DFT results

DFT-PBE run on HfWTe8 [P422], (100) surface, 6.6 Å film finished: E_vac − E_F = 4.6 eV
DFT-PBE run on CrMn3Te4 [P-3m1], (10-10) surface, 7.1 Å film (remark: not the ground state) finished: E_vac − E_F = 4.5 eV
DFT (LDA) run on NbVC(11-20) [P3m1, #156], 4.5 Å film finished: E_vac − E_F = 3.8 eV
DFT-PBEsol run on HfIn(010) [Pnma, #62], 8.2 Å film finished: E_vac − E_F = 4.3 eV
rVV10 run on Mo2Cr(110) [I4/mmm, #139], 8.7 Å film (remark: doubtful) finished: E_vac − E_F = 4.9 eV
DFT-PBE run on NiCu4(001) [C2/m, #12], 10.9 Å film finished: E_vac − E_F = 4.5 eV
DFT (r2SCAN) run on Sr2LaTaAs4(100) [C2/m, #12], 7.1 Å film finished: E_vac − E_F = 1.9 eV
r²SCAN+rVV10 run on Ag2In3, (0001)-oriented slab, about 12 Å thick finished: E_vac − E_F = 4.3 eV
DFT-PBEsol run on WMo2(100) [Fmmm, #69], 4.7 Å film finished: E_vac − E_F = 4.2 eV
DFT-PBE run on η-AuSn4(001) [Ccce, #68], 10.0 Å film finished: E_vac − E_F = 4.3 eV
DFT-PBE run on BeFeCoSi(110) [F-43m, #216], 5.6 Å film (remark: doubtful) finished: E_vac − E_F = 4.6 eV
DFT (LDA) run on MnFeTe2(10-10) [P-3m1, #164], 10.6 Å film finished: E_vac − E_F = 4.8 eV